Computed values

the study of a molecule's splitting in DFT (r2SCAN, on a path from the gas that only a learned potential relaxed) run on Sc3ZrO(100) slab (space group P4/mmm) (remark: on the ScZr side of (100)) finished: r2SCAN E_act for surface dissociation of NH3 (gas-phase initial state) = 0.00 eV
r2SCAN run on Co2Pt (space group I4/mmm) finished: maximum local magnetic moment = 2.06 μ_B, saturation magnetisation μ_0M_s = 1.31 T, absolute DOS spin polarization at E_F = 63 %, min(E_non-FM) − E_FM = 32 meV per magnetic atom
G0W0 from r2SCAN run on 2H-MoSe2 (space group P63/mmc) finished: bandgap calculated with G0W0 = 1.29 eV [measured: band gap 1.1 eV (layer-type)]
r2SCAN+rVV10 run on Y2CuGe3 (space group Fmmm) finished: V/N = 19.6 Å³/atom
r2SCAN run on NaGe3P3 (space group Pmc21) finished: crystallographic density D_x = 3.48 g/cm³, energy relative to the most stable decomposition products = -19 meV per atom, E_coh = 3.49 eV atom⁻¹
HSE06 run on Na2SnSi3O9 (space group P63/m) finished: calculated E_g^dir = 5.94 eV, calculated energy gap including spin-orbit interaction = 5.62 eV, crystallographic density D_x = 3.43 g/cm³, energy relative to the most stable decomposition products = 11 meV per atom
r2SCAN run on Cu2CdGeTe2S2(010) slab (space group Pmn21) finished: IP = 5.08 eV
r2SCAN run on ferroelectric orthorhombic HfO2 finished: crystallographic density D_x = 10.47 g/cm³, energy relative to the most stable decomposition products = 20 meV per atom, E_coh = 7.80 eV atom⁻¹ [measured: HfO2 (monoclinic, P21/c): cohesive energy 7.81 eV per atom (atomization enthalpy at 298 K, thermochemical cycle); HfO2 (phase not stated): density 10.2 g/cm³]
r2SCAN run on Ba2Nb5O9(001) slab (space group P4/mmm) (remark: on the BaO side of (001), N next to Ba, H to Ba and O) finished: r2SCAN NH3* dissociation barrier = 0.42 eV, r2SCAN TS energy for NH3 dissociation relative to the gas-phase molecule and clean surface = -0.142 eV
DD-r2SCANH with spin-orbit coupling run on LaSbS3 (space group P21/c) finished: calculated E_g = 2.75 eV
r2SCAN run on CdAlSbS (space group Pna21) finished: K_0 = 54 GPa
r2SCAN run on DyMn2Si2 (space group I4/mmm) finished: elastic shear modulus = 90 GPa, Young's modulus of elasticity = 220 GPa
r2SCAN+U run on Magnéli phase V7O13 finished: crystallographic density D_x = 4.66 g/cm³, energy relative to the most stable decomposition products = 4 meV per atom, DOS at E_F = 0.08 per eV per atom
r2SCAN run on Ti4GeC3 (space group P63/mmc), (10-11) surface finished: surface energy per unit area = 2.26 J m⁻²
an optimally tuned hybrid with spin-orbit coupling run on CuCd2AlS4 (space group I-4) finished: calculated E_g = 2.61 eV
r2SCAN run on Na5GdMo4O16 (space group I41/a) finished: V/N = 14.3 Å³/atom
r2SCAN run on HoPtSb (space group F-43m) (remark: 4f levels left out) finished: calculated E_g = 0.36 eV
PBEsol-1/2 run on monoclinic Ga2Se3 finished: offset of the smallest direct gap above the band gap calculated with PBEsol-1/2 = 0.00 eV
DD-r2SCANH run on ScHO (space group R-3m) finished: offset of the lowest direct gap above the band gap computed with DD-r²SCANH = 0.77 eV
r2SCAN run on Ho5BTe4 (space group I4) finished: elastic shear modulus = 37 GPa, Young's modulus of elasticity = 92 GPa
a hydrogen-like model (on r2SCAN+rVV10's band mass) run on BiIn3S4 (space group Cc), fluorine-for-sulfur substitution (remark: a hydrogen-like estimate) finished: HSE06 energy separation between the deepest defect level and the nearest band edge = 0.01 eV, HSE06 depth of the F donor level below the CBM = 0.01 eV
the study of a defect in HSE06 (on r2SCAN's structures) run on Ba2Hf3Nb4O18 (space group P21/c), fluorine-for-oxygen substitution finished: dopant donor ionisation energy from the conduction-band edge calculated with HSE06 = 0.82 eV, HSE06 energy separation between the deepest defect level and the nearest band edge = 0.82 eV
r2SCAN run on Y2CuSe (space group Cmcm) finished: enthalpy of formation = -1.14 eV atom⁻¹
r2SCAN run on Y7ScIn8Te16(0001) slab (space group R-3m) finished: surface energy per unit area = 0.14 J m⁻²
r2SCAN run on Hf4PbC3 (space group P63/mmc) finished: K_0 = 176 GPa
r2SCAN+rVV10 run on Ba8Bi5Te (space group I-4) finished: net magnetic moment μ = 0.00 μB/atom
r2SCAN run on Zr4RuPd(312) slab (space group I422) finished: surface energy per unit area = 1.76 J m⁻²
r2SCAN run on Pd5Si2 (space group C2/c), (111) surface (remark: on (111), with the saddle 0.01 eV below the gas) finished: r2SCAN E_act for surface dissociation of H2 (gas-phase initial state) = 0 eV
HSE06 run on TiGe4O10 (space group P-1) finished: calculated E_g = 3.78 eV
r2SCAN run on Ca2Rh5B4 (space group Fmmm) finished: surface energy of the most stable facet and termination = 1.33 J m⁻²
r2SCAN run on Mn2Fe (space group I4/mmm) finished: maximum local magnetic moment = 3.52 μ_B, saturation magnetisation μ_0M_s = 0.00 T, absolute DOS spin polarization at E_F = 0.00 %
r2SCAN+rVV10 run on BaZn2O3 (space group Cmc21) finished: energy of the next band above the CBM at the same k-point, relative to the CBM = 1.46 eV, minimum VB1–VB2 splitting over states near the VBM = 0.00 eV, lowest hole effective mass in any crystal direction = 1.72 m₀, highest hole effective mass in any crystal direction = 5.05 m₀, magnitude of the exchange splitting of the valence band edge = 0.00 eV, VB1–VB2 splitting at the VBM = 0.01 eV